When the (100) face of Ru<sub>2</sub>USi<sub>2</sub> (#139) (film thickness 8.2 Å) is calculated with DFT (LDA) (remark: not the ground state; doubtful: it includes the strain energy of another functional's geometry), the surface energy is 2.56 J/m².

We ran GAM on the (101) face of Ga<sub>3</sub>Nb<sub>4</sub>Ta (#140) (film thickness 11.3 Å) (remark: doubtful: it includes the strain energy of another functional's geometry) and found that its surface energy is 2.63 J/m².

We ran r2SCAN+D3(BJ)-ATM on the (110) face of Ga<sub>3</sub>AuSc<sub>4</sub> (#123) (film thickness 4.7 Å) (remark: doubtful: it includes the strain energy of another functional's geometry) and found that its surface energy is 1.43 J/m².

When the (11-20) face of GaTl<sub>2</sub>LiF<sub>6</sub> (#164) (film thickness 11.7 Å) is calculated with DFT-PBEsol, the surface energy is 0.10 J/m².

We ran SevenNet-0 (machine-learned potential) on the (110) surface of TiRhAs (F-43m) (4.1 Å film) and found that its surface energy is 1.23 J/m².

We ran DFT-HSE06 on the (001) face of IrYO<sub>4</sub> (#14) (film thickness 10.8 Å) (remark: doubtful: it includes the strain energy of another functional's geometry) and found that its surface energy is 1.22 J/m².

When the (100) face of B<sub>3</sub>N<sub>2</sub>As (#119) (film thickness 5.7 Å) is calculated with DFT-PBEsol, the surface energy is 0.73 J/m².

We ran DFT-PBEsol on the (010) face of NbP<sub>2</sub> (#12) (film thickness 8.1 Å) and found that its surface energy is 2.06 J/m².

We ran PET-OMAD-S (machine-learned potential) on the (11-20) face of BiMgBaH (#156) (film thickness 7.2 Å) and found that its surface energy is 0.59 J/m².

When the (100) face of Zr<sub>2</sub>Si (#139) (film thickness 3.9 Å) is calculated with SG4 (remark: doubtful: it includes the strain energy of another functional's geometry), the surface energy is 2.04 J/m².

We ran HSEsol on the (010) face of Sn<sub>5</sub>In<sub>4</sub> (#12) (film thickness 4.8 Å) (remark: doubtful: it includes the strain energy of another functional's geometry) and found that its surface energy is 0.46 J/m².

We ran HISS on the (010) surface of La3RuSn (P21/m) (10.9 Å film) (remark: doubtful: it includes the strain energy of another functional's geometry) and found that its surface energy is 0.93 J/m².